Neutral Se_Pd in Cu2 Pd1 Se4 (Imma, no. 74) (28-atom cell, from the pure elements) was studied in r²SCAN, where its formation energy E_f equals 1.71 eV.
Within GGA-PBEsol, a neutral Al-on-Fe antisite (site 1 of 2) in UFe8Al4 (C2/m) (26-atom cell, from the pure elements) (remark: doubtful) is found to have a formation energy E_f of -0.13 eV.
A neutral Co-on-Au antisite in ZrCo4Au (F-43m) (24-atom cell, from the pure elements) was studied in r²SCAN+rVV10, where its formation energy E_f equals 0.56 eV.
Neutral V_Si (next to 4 Ge, 1 Mo, 1 Si and 4 W) in Ge1 Mo1 Si3 W1 (P4/mmm, no. 123) (48-atom cell, from the pure elements) was studied in HSE (remark: doubtful: it includes the strain energy of another functional's geometry), where its formation energy E_f equals 2.51 eV.
Neutral V_Si (site 3 of 8) in C1 Ge1 Si2 (Pm, no. 6) (32-atom cell, from the pure elements) was studied in HSE (remark: doubtful: it includes the strain energy of another functional's geometry), where its formation energy E_f equals 1.64 eV.
Within GGA-PBEsol, a neutral O vacancy (site 1 of 2) in KCr4O8 (I4/m) (26-atom cell, from the pure elements) is found to have a formation energy E_f of 4.27 eV.
Within LDA, neutral V_Ge in Cd1 Ge1 In2 N4 (I-42m, no. 121) (32-atom cell, from the pure elements) (remark: doubtful: it includes the strain energy of another functional's geometry) is found to have a formation energy E_f of 9.51 eV.
Within HSE, neutral V_Bi in Bi2 Ru1 Zr6 (P31m, no. 157) (27-atom cell, from the pure elements) (remark: doubtful: it includes the strain energy of another functional's geometry) is found to have a formation energy E_f of 3.85 eV.
A neutral Ag-on-Au antisite in AuAg2Sn (P4/mmm) (32-atom cell, from the pure elements) was studied in mBEEF (remark: doubtful: it includes the strain energy of another functional's geometry), where its formation energy E_f equals 0.22 eV.
Neutral V_Se in Cu1 In5 S4 Se4 (P-42m, no. 111) (28-atom cell, from the pure elements) was studied in GGA-PBEsol, where its formation energy E_f equals 1.64 eV.
Within rVV10, neutral V_Ge (site 1 of 10) in Ge5 Si2 (R3m, no. 160) (42-atom cell, Si-rich) (remark: doubtful: it includes the strain energy of another functional's geometry) is found to have a formation energy E_f of 1.25 eV.
Within WC, neutral Pt_Al in Al1 Cu3 Pt1 (R3m, no. 160) (35-atom cell, from the pure elements) (remark: doubtful: it includes the strain energy of another functional's geometry) is found to have a formation energy E_f of -1.57 eV.
Neutral V_In (site 5 of 5) in Ga1 In5 P5 Sb1 (Pmm2, no. 25) (24-atom cell, from the pure elements) was studied in r²SCAN+D3(BJ)-ATM, where its formation energy E_f equals 4.60 eV.
Within MS0, neutral V_Nb in B4 Fe1 Nb1 (P6/mmm, no. 191) (24-atom cell, from the pure elements) (remark: doubtful: it includes the strain energy of another functional's geometry) is found to have a formation energy E_f of 2.91 eV.
Within r²SCAN, neutral O_i in Al2 Ca3 Ga4 (C2/m, no. 12) (27-atom cell, from the pure elements) is found to have a formation energy E_f of -4.46 eV.
Within PET-OMAD-S (machine-learned potential), neutral V_Pt (next to 4 Mo and 8 Pt) in Mg1 Mo1 Pt6 (P4/mmm, no. 123) (32-atom cell, from the pure elements) is found to have a formation energy E_f of 1.88 eV.